LiIn4F5 [I4/m]
functional: GGA-PBEsol
Debye temperature from elastic wave velocities: 207.9 K